Computed values

FeAlB (space group Cmcm, No. 63), elements: metals | r2SCAN meta-GGA | energy of the cheapest swap of two unlike atoms: 0.97 eV
MoSi (space group P4/nmm) | r2SCAN meta-GGA | energy of the cheapest swap of two unlike atoms: 3.34 eV
BaMg2Sb2 (space group P-3m1, No. 164), elements: metals | r2SCAN meta-GGA | energy of the cheapest swap of two unlike atoms: 3.11 eV
Sc2Te2Se (space group Immm, No. 71) | r2SCAN meta-GGA (remark: another defect is cheaper) | energy of the cheapest swap of two unlike atoms: 6.13 eV
SrIr4Zn8 (space group I4/mmm, No. 139) | r2SCAN meta-GGA | energy of the cheapest swap of two unlike atoms: 0.95 eV
TiTcSi (space group P-62m, No. 189), elements: metals | DFT-LDA | energy of the cheapest swap of two unlike atoms: 1.93 eV
Tb4Ga13 (space group Im-3m, No. 229), elements: metals | r2SCAN meta-GGA | energy of the cheapest swap of two unlike atoms: 2.70 eV
Co7Ge4 (space group P63/mmc, No. 194), elements: metals | r2SCAN meta-GGA | energy of the cheapest swap of two unlike atoms: 0.86 eV
ThAuIn (space group F-43m, No. 216), elements: metals | r2SCAN meta-GGA | energy of the cheapest swap of two unlike atoms: 1.85 eV
La3Cu3Sb4 (space group I-43d, No. 220), elements: metals | r2SCAN meta-GGA (remark: another defect is cheaper) | energy of the cheapest swap of two unlike atoms: 5.23 eV
Y2Ni17 (space group R-3m), elements: metals | r2SCAN meta-GGA | energy of the cheapest swap of two unlike atoms: 1.92 eV
Ru2Si3 (space group Pca21, No. 29) | r2SCAN meta-GGA | energy of the cheapest swap of two unlike atoms: 3.74 eV
KThAsSe (space group R3m, No. 160), elements: metals | r2SCAN meta-GGA | energy of the cheapest swap of two unlike atoms: 2.27 eV
YIrSi (space group Pnma, No. 62), elements: metals | r2SCAN meta-GGA | energy of the cheapest swap of two unlike atoms: 2.51 eV
HgW2Se2S2 (space group P-3m1, No. 164), elements: metals | r2SCAN meta-GGA | energy of the cheapest swap of two unlike atoms: 9.38 eV
In2AsSe (space group P4/mmm, No. 123) | r2SCAN meta-GGA | energy of the cheapest swap of two unlike atoms: 1.93 eV
Cu2CdGeSe2S2 (space group C2, No. 5) | r2SCAN meta-GGA | energy of the cheapest swap of two unlike atoms: 0.32 eV
Fe3Sb (space group Pm-3n), elements: metals | r2SCAN meta-GGA | energy of the cheapest swap of two unlike atoms: 1.73 eV
FeCoAs (space group F-43m), elements: metals | r2SCAN meta-GGA | energy of the cheapest swap of two unlike atoms: 0.97 eV
CaPt2Al2 (space group I4/mmm, No. 139), elements: metals | r2SCAN meta-GGA | energy of the cheapest swap of two unlike atoms: 2.10 eV
PrRhS3 (space group Pnma), elements: metals | r2SCAN meta-GGA | energy of the cheapest swap of two unlike atoms: 3.84 eV
TaVNiPt5 (space group P4/mmm, No. 123), elements: metals | r2SCAN meta-GGA | energy of the cheapest swap of two unlike atoms: -0.41 eV
Lu3TaO7 (space group P1, No. 1), elements: metals | r2SCAN meta-GGA | energy of the cheapest swap of two unlike atoms: 0.31 eV
Ti10Ge7 (space group P-31m, No. 162), elements: metals | r2SCAN meta-GGA | energy of the cheapest swap of two unlike atoms: 3.57 eV